According to r2SCAN, ScY2Ga2N5 [Imm2] (remark: without LO-TO splitting) has a highest Γ-point phonon frequency of 665 cm^-1.
At the PET-OMAD-S (machine-learned potential) level, Mg2Sn2HgTe5 [Cm] (remark: without LO-TO splitting) shows a highest Γ-point phonon frequency of 191 cm^-1.
At the HSE06 level, EuMgAl3 [I-4m2] (remark: without LO-TO splitting) shows a highest Γ-point phonon frequency of 371 cm^-1.
At the PBEsol level, HfTiAsP [P63mc] (remark: without LO-TO splitting) shows a highest Γ-point phonon frequency of 404 cm^-1.